DFT results

r²SCAN ΔSCF on r²SCAN+rVV10 geometries predicts that an N atom (in C8H21N2Sn; bonded to 2 C and Sn, and to Zn of the surface; one of 2 alike) of the adsorbed product of the step O-H* + Sn(tBu)(NMe2)3 → O-Sn(tBu)(NMe2)2* + HNMe2 on hydroxyl-terminated wurtzite ZnO(0001) with bridging OH at a surface density of 5.6 nm⁻² (surface concentration Γ = 0.92 nm⁻²) (remark: its lab check passed, but had no case like this; the slab has an unscreened polarization field; the slab's own field lowers the top's lines by roughly 0.2 eV against the substrate's; the product may have lower forms) has a N 1s binding energy (referenced to the vacuum level of the adsorbate-free surface, calibrated to one measured line) of 401.48 eV. HSE06 ΔSCF gives an N atom (bonded to 3 Si at 1.73 to 1.75 Å; 4.4 Å from the defect's centre; 1.0 Å into the 4H-SiC from the interface) at interstitial H (charge -1; 2.4 Å into the amorphous SiO2 from the interface) in a stack of nitrided 4H-SiC(11-20)/SiO<sub>2</sub> stack (remark: atoms' shifts narrowly missed their lab check; one small model of the interface) a N 1s core-electron binding energy (CEBE) from the 4H-SiC VBM, with one-line calibration to experiment of 395.53 eV. r²SCAN ΔSCF on r²SCAN+rVV10 geometries predicts that an N atom (bonded to 2 C and Zr, and to Si of the surface) of intact adsorbed Zr(NMe2)4 on silicon (100) surface in the 2×1 reconstruction with one fluorine atom bonded to each dimer atom (surface concentration Γ = 0.85 nm⁻²) (remark: its lab check passed, but had no case like this; at best metastable, as a reacted form is lower) has a N 1s binding energy (referenced to the vacuum level of the adsorbate-free surface, calibrated to one measured line) of 404.99 eV. RPBE ΔSCF on r²SCAN+rVV10 geometries predicts that a surface N atom (bonded to H and 3 Ti, and to Si of the adsorbate; donating an H bond to I; 0.2 Å above the adsorbate-free surface's top heavy atom; one of 2 alike) beside reacted SiH2I2 (split into SiH2 (on N) and 2 × I (with no bond to the surface)) on NH-terminated TiN(111) (1 ML of NH on the sites of the next N layer) (surface concentration Γ = 1.08 nm⁻²) (remark: its lab check passed, but had no case like this; an idealized termination; other products may be lower) has a BE(N 1s) relative to the Fermi edge with single-line experimental calibration of 397.30 eV and a ΔE<sub>B</sub>(N 1s) relative to the substrate line of 0.08 eV.